Simulation summary

We ran HSE on Rb4AsCl in I41/amd and found that its computed least direct gap is 0.70 eV and its computed band gap with spin-orbit coupling is 0.54 eV. We ran r²SCAN+rVV10 on K2NaTlBr4 in P2/m, No. 10 and found that its hole mass (at 5° from the normal to the ab plane) is 0.86 m_e, its hole mass (along b) is 3.3 m_e and its hole mass (at 5° from a) is 4.2 m_e. We ran r²SCAN+rVV10 on BSF in Amm2, No. 38 and found that its bulk modulus is 24 GPa. When Ca2Ir4AlSi3 in P-4m2, No. 115 is calculated with r²SCAN, the formation energy is -1.0 eV per atom. When MnGe2F6 in C2/c, No. 15 is calculated with r²SCAN+U, the mean spins with what they induce (Mn) is 5 μB. We ran r²SCAN+rVV10 on C14H26AuF6N10Ni2O4P in P-1, No. 2 and found that its mean Bader charge (Ni) is 1.25 e, its mean Bader charge (Au) is 0.90 e, its mean Bader charge (C) is 0.70 e, its mean Bader charge (P) is 4.00 e, its mean Bader charge (O) is -1.24 e and its mean Bader charge (N) is -1.22 e. We ran r²SCAN on Ni3Cu in R-3m and found that its log moment slope with log volume is 1.14 and its hydrostatic bulk modulus is 202 GPa. When Sm2MgIrO6 in P2_1/c, No. 14 is calculated with r²SCAN, the largest spin moment within a sphere without 4f moments is 0.45 μB and the best other order less best altermagnet is -4.4 meV per magnetic atom. We ran r²SCAN on Mn6C2N in P-31m (remark: metallic, and in good metals electrons carry most of the heat) and found that its bulk over shear modulus is 1.86, its longitudinal sound speed is 6.74 km/s, its transverse sound speed is 3.77 km/s, its mean sound speed is 4.20 km/s, its Debye temperature is 576 K and its minimum lattice thermal conductivity is 1.7 W/(m K). When NaTlPb2Cl6 in R3 is calculated with r²SCAN+rVV10, the mean Bader basin volume (Na) is 9.8 Å³, the mean Bader basin volume (Tl) is 33.2 Å³, the mean Bader basin volume (Pb) is 24.9 Å³ and the mean Bader basin volume (Cl) is 34.7 Å³. We ran r²SCAN+rVV10 on Hg3Se2Br2 in C2/m, No. 12 and found that its shear modulus is 8.6 GPa, its Young's modulus is 23.3 GPa, its Poisson ratio is 0.35, its density is 7.55 g/cm³, its hydrostatic bulk modulus is 25.2 GPa and its universal anisotropy index is 1.1. In experiments on it, the density is 7.577 g/cm³ (monoclinic, X-ray density). When LaAu2As2 in Cmcm is calculated with r²SCAN, the unscreened plasma energy of free electrons is 4.31 eV, the least unscreened plasma energy over polarisations is 1.86 eV, the lowest plasmon is 13.01 eV, the sunlight absorbed by an opaque piece is 45 %, the daylight through a 10 nm film is 27 % and the width of hyperbolic range is 0.48 eV. We ran r²SCAN on NaLiTeF6 in P4_2nm, No. 102 and found that its nearest neighbours (Li–F) is 2.06 Å, its nearest neighbours (Te–F) is 2.08 Å and its nearest neighbours (Na–F) is 2.21 Å. When C14H12F2MnO6 in P2_1/c, No. 14 is calculated with r²SCAN+rVV10 shifted to the HSE06 gap, the onset of direct absorption at 1 per μm is 3.81 eV, the computed onset above band gap is 0.10 eV, the onset of direct absorption at 10 per μm is 4.08 eV, the direct absorption at 589 nm is 0.00 per μm and the efficiency of an ideal solar cell 0.5 μm thick by direct absorption is 0.3 %. When Sr3Ir2Sn4 in C2/m is calculated with r²SCAN, the reflectance (450 nm) is 42 %, the reflectance (550 nm) is 43 %, the reflectance (633 nm) is 46 % and the reflectance (650 nm) is 46 %. We ran r²SCAN on SrPdPt4 in P-6m2, No. 187 and found that its states at Fermi level with spin-orbit coupling is 0.55 per eV per atom. We ran r²SCAN on RhPtIn in P63/mmc and found that its mean Bader basin volume (Rh) is 16.4 Å³, its mean Bader basin volume (Pt) is 18.5 Å³ and its mean Bader basin volume (In) is 13.9 Å³. When GdClF2 in Cmcm, No. 63 is calculated with r²SCAN, the mean spins with what they induce (Gd) is 7 μB. We ran r²SCAN on Mn4CoIrSi2 in P-4m2, No. 115 and found that its mean Bader charge (Mn) is 0.42 e, its mean Bader charge (Co) is -0.37 e, its mean Bader charge (Ir) is -1.45 e and its mean Bader charge (Si) is 0.06 e. When EuHg3 in P6_3/mmc, No. 194 is calculated with r²SCAN, the states at Fermi level with spin-orbit coupling is 0.61 per eV per atom. When Hf5O2N5 in Cm, No. 8 is calculated with r²SCAN, the interband ε2 (0.5 eV) is 7.0, the interband ε2 (0.75 eV) is 4.2, the interband ε2 (1 eV) is 2.7, the interband ε2 (1.25 eV) is 1.8, the interband ε2 (1.5 eV) is 2.4 and the interband ε2 (2 eV) is 3.2. When Ba6AmO8 in Fm-3m, No. 225 is calculated with r²SCAN, the magnetisation is 0.18 T. We ran r²SCAN on RbKAs2O6 in C2/c, No. 15 and found that its formation energy is -1.7 eV per atom. When MnFe2AuN in P4/mmm, No. 123 is calculated with r²SCAN, the site moments (Mn) is 3.26 μB, the site moments (Fe) is 2.57 μB and the site moments (Au) is 0.10 μB.